* Sr3Sn2Se5 (P-1, No. 2): r2SCAN+rVV10 net magnetic moment 0.00 μB/atom